First-principles data

formula & symmetry & case & method & remark & upper cutoff frequency for 50% of the cumulative phonon thermal conductivity [THz] & cutoff phonon mean free path for 50% accumulation of κ$_{lat}$ [nm] \\
\hline
monoclinic ZrO2 & P21/c & interstitial Ni, charge +2, no free-carrier scattering, 1e20 defects/cm³, 300 K, relaxation-time approximation & HSE06 (partly with r2SCAN force constants) + T-matrix and Boltzmann transport & the same calculation in r2SCAN missed its lab check on dopants that give free carriers; the defect's scattering is probably a little low; the host's anharmonic force constants fit less well than usual & 2.7 & 27 \\
AlSb (aluminum antimonide) & - & Si replacing Al, charge -1, Si relaxed off the site, like an interstitial beside a vacancy, no free-carrier scattering, 1e20 defects/cm³, 300 K, relaxation-time approximation & PBEsol (partly with r2SCAN force constants) + T-matrix and Boltzmann transport & the same calculation in r2SCAN missed its lab check on dopants that give free carriers; the defect's scattering is probably a little low; from a small supercell, whose images affect the defect strongly & 0.80 & 620 \\
beta-Ga2O3 & C2/m & Bi on Ga's site, octahedral Ga site, neutral, 1e20 defects/cm³, 300 K, relaxation-time approximation & PBEsol (partly with r2SCAN force constants) + T-matrix and Boltzmann transport & the same calculation in r2SCAN missed its lab check & 2.4 & 26 \\
InN (indium nitride) & - & La replacing In, neutral, 1e20 defects/cm³, 300 K, relaxation-time approximation & r2SCAN + T-matrix and Boltzmann transport & this method missed its lab check & 2.9 & 170 \\
4H-SiC & P63mc & interstitial Ni, 4H polytype, charge +1, 1 unpaired electron, no free-carrier scattering, 1e20 defects/cm³, 300 K, relaxation-time approximation & HSE06 (partly with r2SCAN force constants) + T-matrix and Boltzmann transport & the same calculation in r2SCAN missed its lab check on dopants that give free carriers; the defect's scattering is probably a little low; leaves out scattering by the defect's spin or reorientation; rough, as its electronic state depends on the k-points & 2.4 & 1800 \\
GaN (gallium nitride) & - & Nb replacing Ga, charge +1, 1 unpaired electron, no free-carrier scattering, 1e20 defects/cm³, 300 K, relaxation-time approximation & PBEsol (partly with r2SCAN force constants) + T-matrix and Boltzmann transport & the same calculation in r2SCAN missed its lab check on dopants that give free carriers; the defect's scattering is probably a little low; leaves out scattering by the defect's spin or reorientation; from a small supercell, whose images affect the defect strongly; sensitive to a small gap between the defect's levels & 3.2 & 190 \\
zinc-blende GaAs & F-43m & interstitial Ta, charge +2, 3 unpaired electrons, no free-carrier scattering, 1e20 defects/cm³, 300 K, relaxation-time approximation & HSE06 (partly with r2SCAN force constants) + T-matrix and Boltzmann transport & the same calculation in r2SCAN missed its lab check on dopants that give free carriers; the defect's scattering is probably a little low; leaves out scattering by the defect's spin or reorientation & 1.4 & 180 \\
beta-silicon nitride & - & P replacing N, 6h N site, charge -2, P relaxed off the site, no free-carrier scattering, 1e20 defects/cm³, 300 K, relaxation-time approximation & HSE06 (partly with r2SCAN force constants) + T-matrix and Boltzmann transport & the same calculation in r2SCAN missed its lab check on dopants that give free carriers; the defect's scattering is probably a little low; this method makes the pure crystal's conductivity far too high & 2.7 & 510 \\
rutile GeO2 & P42/mnm & interstitial Al, charge +3, no free-carrier scattering, 1e20 defects/cm³, 300 K, relaxation-time approximation & PBEsol (partly with r2SCAN force constants) + T-matrix and Boltzmann transport & the same calculation in r2SCAN missed its lab check on dopants that give free carriers; the defect's scattering is probably a little low & 3.3 & 48 \\
rutile tin dioxide & - & Cu interstitial, charge +2, 1 unpaired electron, no free-carrier scattering, 1e20 defects/cm³, 300 K, relaxation-time approximation & r2SCAN + T-matrix and Boltzmann transport & this method missed its lab check on dopants that give free carriers; the defect's scattering is probably a little low; leaves out scattering by the defect's spin or reorientation & 2.4 & 74 \\